Q: What does r2SCAN give for Cu on Ga's site in zinc-blende GaSb in F-43m (charge -2)?
A: The onsite force constant Φ_ii of the copper atom along any direction is 6.2 eV/Å².